First-principles data

[GGA-PBEsol] S at the Cu(111)/TiN(111) coincidence interface with N-terminated TiN, 1 solute per 0.66 nm², 4:3 surface unit cell match, twist angle 30°, TiN strain -2.4% and -2.4% (remark: the same calculation in r2SCAN missed its lab check; an idealized interface, with no sites tried inside the TiN): Rice-Wang strengthening energy per solute atom (positive = strengthening, negative = embrittling), solute remaining on the TiN surface = -1.05 eV
[rev-vdW-DF2] MoBr4* on I-precovered Mo(110), 5.3 I nm⁻², surface cell area 1.12 nm² (remark: the layer rearranges into a higher form than its reference, and a lower one may exist): adsorbate net charge from Bader charge analysis = -1.06 e, work function change upon adsorption, ΔΦ = 0.86 eV, maximum harmonic vibrational wavenumber of the adsorbate = 235 cm-1
[r2SCAN+rVV10//rev-vdW-DF2] the reaction AlCl2* → AlCl* + Cl* on Al/Sc-terminated Al3Sc(111) (remark: this method puts whole depositions too far uphill): ΔE_rxn (species adsorbed separately) = -0.12 eV
[rev-vdW-DF2] Co/Si-terminated CoSi(100) with one Si atom in the outermost plane replaced by F, F shifts off the site during geometry optimization (remark: this method missed its lab check on pure metals): segregation energy E_seg with respect to the same type of site at a depth of 4.4 Å (negative if this site is favoured) = -2.84 eV
[r2SCAN ΔSCF] InGaZnO4 quenched into the amorphous state at 270 K ps⁻¹, Zn atom (neighbours O at 1.91 and 1.96 Å; H at 1.55 Å; nearest metal Zn at 3.03 Å; 1.55 Å from the defect) at interstitial H (charge -1; as H on metal; nearest metals Zn at 1.6 Å, Ga at 2.4 Å, Ga at 2.6 Å, Zn at 3.3 Å and Zn at 3.4 Å) (remark: not checked against measurements; a learned potential made the glass; usually not the lowest form at this charge; includes a lasting rearrangement of the glass; without the cell's charged background, about 0.2 eV higher per unit of positive charge): Zn 2p XPS binding energy shift vs. the mean over Zn atoms in the defect-free film = 0.37 eV
[PBEsol (partly with r2SCAN force constants) + T-matrix and Boltzmann transport] cubic diamond (C), point defect N_C, defects of charge -1 at 1 × 10²⁰ cm⁻³, no scattering by free electrons or holes (remark: the same calculation in r2SCAN missed its lab check on dopants that give free carriers; from a small supercell, whose images affect the defect strongly): average mass-only phonon-defect scattering rate at 4 THz = 0.0013 ns⁻¹, average mass-only phonon-defect scattering rate at 6 THz = 0.0067 ns⁻¹, average mass-only phonon-defect scattering rate at 8 THz = 0.023 ns⁻¹, average mass-only phonon-defect scattering rate at 12 THz = 0.16 ns⁻¹, average mass-only phonon-defect scattering rate at 16 THz = 0.94 ns⁻¹, average mass-only phonon-defect scattering rate at 24 THz = 2.6 ns⁻¹
[RPBE//rev-vdW-DF2] step in which adsorbed CH3C(O)NCH and adsorbed O react to give adsorbed CH3C(O)NC and adsorbed OH on Ir(111): transition-state energy relative to the separately adsorbed reactants = 1.16 eV
[r2SCAN on r2SCAN+rVV10 geometries] unsupported 8-cation-layer (101) slab cleaved from ferroelectric o-Hf0.5Zr0.5O2 (Pca21), polar axis c, Hf and Zr in alternate planes, at -3% biaxial strain, with 1 × (OH⁻ added on the positive face and H⁺ added on the negative face) per 35 Å² cell (remark: not checked against measurements; sensitive to the arrangement of H): vacuum level difference between the polar faces (positive minus negative) = 0.01 eV
[CCSD(T)//ωB97X-D3(BJ)] dipolar dissociation (DD) channel e⁻ + TaClBr2 → Br⁻ + [TaClBr]⁺ + e⁻ (gas phase) (remark: not checked against measurements; a ground state's spin is unsure): minimum energy thermochemically required for the reaction at 0 K = 8.47 eV
[optB88-vdW//r2SCAN+rVV10] clean (111) facet of Cu, reaction [C2H5O]* + Ru(EtCp)2 → EtCp* + [C2H5O]Ru(EtCp) (Ru(EtCp)2 = bis(ethylcyclopentadienyl)ruthenium) at a full inhibitor layer of ethanol (bound by EtOH → C2H5O* + ½ H2; 4.7 per nm²), 1.48 nm² supercell (remark: not checked against measurements; from a constrained structure, not a true saddle): ETS − E(separated reactants) = 1.44 eV, activation energy from the adsorbed state = 2.19 eV
[ωB97X-D3(BJ)] gaseous Ir(NO), name: nitrosyliridium: ω_1 (harmonic, 4 modes in ascending order) = 362 cm-1, ω_2 (harmonic, 4 modes in ascending order) = 363 cm-1, ω_3 (harmonic, 4 modes in ascending order) = 728 cm-1, ω_4 (harmonic, 4 modes in ascending order) = 1975 cm-1
[ωB97X-D3(BJ)] gaseous ZnEt(NiPr2)⁺, doublet, cation of: (diisopropylamido)(ethyl)zinc: Zn partial atomic charge (Hirshfeld) = 0.57 e, q_Hirshfeld(Et) = -0.09 e, Hirshfeld charge on the diisopropylamido ligand = 0.52 e, Hirshfeld ρs(Zn) = 0.04, Hirshfeld spin on the Et ligand = -0.01, Hirshfeld spin population on the diisopropylamido ligand = 0.97
[rev-vdW-DF2] an adlayer of CoCp on Co(0001), 1.33 nm² cell: φ (coverage 3.0 nm⁻²) = 4.15 eV, mean net charge per adsorbate from Bader analysis, coverage 3.0 per nm² = -0.13 e, φ (coverage 4.5 nm⁻²) = 4.03 eV, mean net charge per adsorbate from Bader analysis, coverage 4.5 per nm² = -0.23 e, φ (coverage 5.3 nm⁻²) = 4.44 eV, mean net charge per adsorbate from Bader analysis, coverage 5.3 per nm² = -0.20 e
[r2SCAN-D4/SMD//B3LYP-D4] Si–Si bond scission by NH2O⁻ in water for the silicon model cluster Si(OH)3–SiH3, 3 added explicit waters, c(etchant) = 1 mol/L, along the associative path (remark: this method missed its lab check): G_rel of the reactant complex (RC) at 25 °C, with the infinitely separated reactants set to zero = -35.6 kJ/mol, G_rel of the 1st TS (forming Si–O bond, 25 °C, zero at separated reactants) = 5.9 kJ/mol, G_rel of the 1st intermediate (adduct, T = 25 °C, referenced to separated reactants) = -2.6 kJ/mol, ΔG(TS2, Si–Si cleavage) vs. separated reactants at 25 °C = 19.2 kJ/mol, relative free energy of the bond-cleaved second intermediate bearing a new group on its center (25 °C, sum of isolated reactants set to zero) = -17.7 kJ/mol, G(TS3, H transfer) − G(isolated reactants) at 25 °C = -25.5 kJ/mol
[HSE06 ΔSCF on r2SCAN+rVV10 geometries] clean Si(100)-p(2×2) surface with asymmetric dimers, C atom (in C2H5O; bonded to 2 H, O and C) of reacted Si(OEt)4 (split into C6H15O3Si (on Si) and C2H5O (on Si)), adsorbate coverage of 0.85 per nm² (remark: its lab check passed, but had no case like this; other products may be lower): BE(C 1s) relative to E_vac of the surface prior to adsorption (single-line experimental calibration) = 291.61 eV
[r²SCAN] zinc-blende GaP [F-43m], Hf on Ga's site: Bader charge on Hf for defect charge state q = +1 = 1.93 e, Bader charge on Hf for defect charge state q = -1 = 1.57 e